Computed values

When monoclinic RbGd(SO4)2 (space group P2/c) is calculated with r²SCAN, the theoretical electronic band gap is 4.67 eV.
When InVF3 (space group C2/m) is calculated with HSE, the theoretical electronic band gap is 1.92 eV.
When AgHg2BS4 (space group Pmn21) is calculated with HSE, the theoretical electronic band gap is 1.64 eV.
When EuCoTeO6 (space group P-31c) is calculated with HSE, the theoretical electronic band gap is 2.75 eV.
When monoclinic FrRb4F5 (space group C2/m) is calculated with HSE, the theoretical electronic band gap is 7.15 eV.
We ran r²SCAN on trigonal Ag2ScAlO4 (space group P-3m1) and found that its theoretical electronic band gap is 2.00 eV.
We ran HSE on CoGe2F6 (space group C2/c) and found that its theoretical electronic band gap is 5.03 eV.
We ran HSE on Na3Ga2RhO6 (space group C2/m) and found that its theoretical electronic band gap is 4.26 eV.